Calculated properties

When tetragonal AgAlSiTe4 in I-4, #82 (at 600 K) is calculated with r2SCAN+rVV10, the lattice thermal conductivity (kL) is 1.2 W m⁻¹ K⁻¹, the κL (isotopically pure) is 1.2 W m⁻¹ K⁻¹, the lattice thermal conductivity of a polycrystal with 100 nm grains is 0.85 W m⁻¹ K⁻¹, the lattice component of thermal diffusivity is 0.89 mm²/s, the ρc_v is 1.34 MJ/(m³ K) and the heat-capacity-weighted phonon–phonon linewidth in per cent of frequency is 3.3.

When tetragonal Mg2Zn3SeS4 in I-4m2, #119 (at 600 K) is calculated with DFT (r2SCAN), the lattice thermal conductivity (kL) is 5.9 W m⁻¹ K⁻¹, the κL (isotopically pure) is 6.0 W m⁻¹ K⁻¹, the lattice thermal conductivity of a polycrystal with 100 nm grains is 3.8 W m⁻¹ K⁻¹, the lattice component of thermal diffusivity is 3.1 mm²/s, the ρc_v is 1.88 MJ/(m³ K) and the heat-capacity-weighted phonon–phonon linewidth in per cent of frequency is 3.2.

We ran r2SCAN+rVV10 on vacancy-ordered double perovskite cesium tin(IV) bromide (at 300 K) and found that its lattice thermal conductivity (kL) is 0.50 W m⁻¹ K⁻¹, its κL (isotopically pure) is 0.50 W m⁻¹ K⁻¹, its lattice thermal conductivity of a polycrystal with 100 nm grains is 0.44 W m⁻¹ K⁻¹, its lattice component of thermal diffusivity is 0.43 mm²/s, its ρc_v is 1.16 MJ/(m³ K) and its heat-capacity-weighted phonon–phonon linewidth in per cent of frequency is 5.6.

We ran DFT (r2SCAN) on tetragonal LiNdTiO4 in P4/nmm, #129 (at 600 K) and found that its lattice thermal conductivity (kL) is 3.4 W m⁻¹ K⁻¹, its κL (isotopically pure) is 3.4 W m⁻¹ K⁻¹, its lattice thermal conductivity of a polycrystal with 100 nm grains is 2.9 W m⁻¹ K⁻¹, its lattice component of thermal diffusivity is 1.0 mm²/s, its ρc_v is 3.21 MJ/(m³ K) and its heat-capacity-weighted phonon–phonon linewidth in per cent of frequency is 7.9.

We ran r2SCAN+rVV10 on tetragonal SrInAlTe4 in P4/nbm, #125 (at 300 K) and found that its lattice thermal conductivity κL in the a direction is 1.4 W m⁻¹ K⁻¹, its κL along b is 1.4 W m⁻¹ K⁻¹ and its phonon thermal conductivity parallel to c is 2.5 W m⁻¹ K⁻¹.

We ran r2SCAN+U on KCoO2 in P4/nmm (at 300 K) and found that its lattice thermal conductivity (kL) is 8.6 W m⁻¹ K⁻¹, its κL (isotopically pure) is 8.7 W m⁻¹ K⁻¹, its lattice thermal conductivity of a polycrystal with 100 nm grains is 6.3 W m⁻¹ K⁻¹, its lattice component of thermal diffusivity is 3.6 mm²/s, its ρc_v is 2.40 MJ/(m³ K) and its heat-capacity-weighted phonon–phonon linewidth in per cent of frequency is 1.9.

We ran DFT (r2SCAN) on K2Mn3S4 in P2/c (at 300 K) and found that its lattice thermal conductivity κL in the a direction is 0.94 W m⁻¹ K⁻¹, its κL along b is 1.5 W m⁻¹ K⁻¹ and its phonon thermal conductivity parallel to c is 1.4 W m⁻¹ K⁻¹.

When monoclinic CaMg3Si4O12 in C2, #5 (at 600 K) is calculated with DFT (r2SCAN), the lattice thermal conductivity (kL) is 3.5 W m⁻¹ K⁻¹, the κL (isotopically pure) is 3.5 W m⁻¹ K⁻¹, the lattice thermal conductivity of a polycrystal with 100 nm grains is 3.1 W m⁻¹ K⁻¹, the lattice component of thermal diffusivity is 1.0 mm²/s, the ρc_v is 3.33 MJ/(m³ K) and the heat-capacity-weighted phonon–phonon linewidth in per cent of frequency is 3.0.

We ran DFT (r2SCAN) on orthorhombic CuCo3Sn2S8 in Imm2, #44 (at 600 K) (remark: metallic, and in good metals electrons carry most of the heat; the lattice part leaves out scattering by electrons, so may be too high) and found that its lattice thermal conductivity κL in the a direction is 3.3 W m⁻¹ K⁻¹, its κL along b is 3.4 W m⁻¹ K⁻¹ and its phonon thermal conductivity parallel to c is 3.5 W m⁻¹ K⁻¹.

When orthorhombic InGaSeS2 in Cmc2_1, #36 (at 300 K) is calculated with r2SCAN+rVV10, the lattice thermal conductivity (kL) is 4.6 W m⁻¹ K⁻¹, the κL (isotopically pure) is 4.6 W m⁻¹ K⁻¹, the lattice thermal conductivity of a polycrystal with 100 nm grains is 2.6 W m⁻¹ K⁻¹, the lattice component of thermal diffusivity is 2.8 mm²/s, the ρc_v is 1.63 MJ/(m³ K) and the heat-capacity-weighted phonon–phonon linewidth in per cent of frequency is 2.0.

When CuMn2GeS4 in I-42m (at 300 K) is calculated with DFT (r2SCAN), the lattice thermal conductivity κL in the a direction is 2.5 W m⁻¹ K⁻¹, the κL along b is 2.5 W m⁻¹ K⁻¹ and the phonon thermal conductivity parallel to c is 2.4 W m⁻¹ K⁻¹.

When InWO4 in Cmmm (at 300 K) is calculated with r2SCAN+U, the lattice thermal conductivity κL in the a direction is 23 W m⁻¹ K⁻¹, the κL along b is 18 W m⁻¹ K⁻¹ and the phonon thermal conductivity parallel to c is 42 W m⁻¹ K⁻¹.

We ran r2SCAN+rVV10 on InSiTe3 in P-31m (at 600 K) and found that its lattice thermal conductivity κL in the a direction is 1.2 W m⁻¹ K⁻¹, its κL along b is 1.2 W m⁻¹ K⁻¹ and its phonon thermal conductivity parallel to c is 0.47 W m⁻¹ K⁻¹.

We ran DFT (r2SCAN) on tetragonal MgHfN2 in I4_1/amd, #141 (at 600 K) and found that its lattice thermal conductivity κL in the a direction is 6.9 W m⁻¹ K⁻¹, its κL along b is 6.9 W m⁻¹ K⁻¹ and its phonon thermal conductivity parallel to c is 6.3 W m⁻¹ K⁻¹.

When monoclinic RbNb2PS10 in Pc, #7 (at 300 K) is calculated with DFT (r2SCAN), the lattice thermal conductivity κL in the a direction is 0.30 W m⁻¹ K⁻¹, the κL along b is 0.25 W m⁻¹ K⁻¹ and the phonon thermal conductivity parallel to c is 1.1 W m⁻¹ K⁻¹.

When tetragonal Ga2TeSe4 in I4/m, #87 (at 300 K) is calculated with r2SCAN+rVV10, the lattice thermal conductivity κL in the a direction is 3.8 W m⁻¹ K⁻¹, the κL along b is 3.8 W m⁻¹ K⁻¹ and the phonon thermal conductivity parallel to c is 6.5 W m⁻¹ K⁻¹.

We ran DFT (r2SCAN) on trigonal BaPdV2O8 in P-3, #147 (at 300 K) and found that its lattice thermal conductivity κL in the a direction is 2.8 W m⁻¹ K⁻¹, its κL along b is 2.8 W m⁻¹ K⁻¹ and its phonon thermal conductivity parallel to c is 2.0 W m⁻¹ K⁻¹.

We ran DFT (r2SCAN) on rhombohedral Sc3InS6 in R3, #146 (at 300 K) and found that its lattice thermal conductivity (kL) is 2.9 W m⁻¹ K⁻¹, its κL (isotopically pure) is 2.9 W m⁻¹ K⁻¹, its lattice thermal conductivity of a polycrystal with 100 nm grains is 1.9 W m⁻¹ K⁻¹, its lattice component of thermal diffusivity is 1.6 mm²/s, its ρc_v is 1.75 MJ/(m³ K) and its heat-capacity-weighted phonon–phonon linewidth in per cent of frequency is 2.3.

We ran DFT (r2SCAN) on zircon-type NbBO4 (at 300 K) and found that its lattice thermal conductivity (kL) is 38 W m⁻¹ K⁻¹, its κL (isotopically pure) is 39 W m⁻¹ K⁻¹, its lattice thermal conductivity of a polycrystal with 100 nm grains is 19 W m⁻¹ K⁻¹, its lattice component of thermal diffusivity is 14 mm²/s, its ρc_v is 2.79 MJ/(m³ K) and its heat-capacity-weighted phonon–phonon linewidth in per cent of frequency is 0.65.

We ran DFT (r2SCAN) on tetragonal platinum monosulfide (at 300 K) and found that its lattice thermal conductivity κL in the a direction is 76 W m⁻¹ K⁻¹, its κL along b is 76 W m⁻¹ K⁻¹ and its phonon thermal conductivity parallel to c is 73 W m⁻¹ K⁻¹.

We ran DFT (r2SCAN) on Be2SnSiP4 in I-4 (at 600 K) and found that its lattice thermal conductivity κL in the a direction is 20 W m⁻¹ K⁻¹, its κL along b is 20 W m⁻¹ K⁻¹ and its phonon thermal conductivity parallel to c is 16 W m⁻¹ K⁻¹.

When trigonal scandium oxysulfide (Sc2O2S) in P-3m1, #164 (at 300 K) is calculated with DFT (r2SCAN), the lattice thermal conductivity (kL) is 15 W m⁻¹ K⁻¹, the κL (isotopically pure) is 15 W m⁻¹ K⁻¹, the lattice thermal conductivity of a polycrystal with 100 nm grains is 11 W m⁻¹ K⁻¹, the lattice component of thermal diffusivity is 6.0 mm²/s, the ρc_v is 2.46 MJ/(m³ K) and the heat-capacity-weighted phonon–phonon linewidth in per cent of frequency is 1.2.

When NbP2O7 in P21 (at 300 K) is calculated with DFT (r2SCAN), the lattice thermal conductivity (kL) is 2.4 W m⁻¹ K⁻¹, the κL (isotopically pure) is 2.4 W m⁻¹ K⁻¹, the lattice thermal conductivity of a polycrystal with 100 nm grains is 1.9 W m⁻¹ K⁻¹, the lattice component of thermal diffusivity is 1.3 mm²/s, the ρc_v is 1.87 MJ/(m³ K) and the heat-capacity-weighted phonon–phonon linewidth in per cent of frequency is 2.2.

We ran r2SCAN+rVV10 on 1T-ZrSe2 in P-3m1 (at 300 K) and found that its lattice thermal conductivity (kL) is 8.1 W m⁻¹ K⁻¹, its κL (isotopically pure) is 8.2 W m⁻¹ K⁻¹, its lattice thermal conductivity of a polycrystal with 100 nm grains is 4.8 W m⁻¹ K⁻¹, its lattice component of thermal diffusivity is 5.2 mm²/s, its ρc_v is 1.54 MJ/(m³ K) and its heat-capacity-weighted phonon–phonon linewidth in per cent of frequency is 1.8.